Q: What does r2SCAN molecular dynamics give for the recoil ejection of Br from the surface of initially bare Cu(111), then modified (added Br: 4.6 per nm²) (kick along the outward normal to the Br atom, which has 3 Br-Cu bonds to the surface and lies 0.01 Å below the highest atom, 0.66 nm² cell at 0 K, one trajectory after a recoil of 3.613 eV)?
A: The Br rise (t = 17.54 fs) is 0.50 angstrom, the Br rise (t = 38.74 fs) is 1.04 angstrom, the Br rise (t = 64.41 fs) is 1.57 angstrom, the Br rise (t = 90.59 fs) is 2.01 angstrom and the Br rise (t = 126.33 fs) is 2.50 angstrom.